First-principles data

| Formula | Case | Method | Remark | Core-level W 4f7/2 binding energy (from the Fermi level, calibrated to one measured line) [eV] | Core-level W 4f7/2 binding-energy shift (relative to the substrate's own line) [eV] |
|---|---|---|---|---|---|
| pristine W(110) | surface W atom (bonded to 10 W, and to S of the adsorbate; level with the adsorbate-free surface's top heavy atom; one of 2 alike) beside reacted BuSH (split into C4H9S (on W) and H (on W)), adsorbate coverage of 0.88 per nm² | PBEsol ΔSCF on r2SCAN+rVV10 geometries | its lab check passed, but had no case like this; other products may be lower | 31.20 | -0.19 |